* ScVF₆ in Fm3̄m, #225: r²SCAN+U (remark: not an altermagnet) current spin polarization P (maximized over direction) 0.00 %, max. AM spin splitting 0.00 eV, average altermagnetic spin splitting 0.000 eV
* CaMnFeNbN₄ in P4̄2₁m, #113: r²SCAN current spin polarization P (maximized over direction) 0.00 %, max. AM spin splitting 0.14 eV, average altermagnetic spin splitting 0.026 eV, energy gain of the most stable altermagnetic configuration over the lowest non-altermagnetic one 45.5 meV per magnetic atom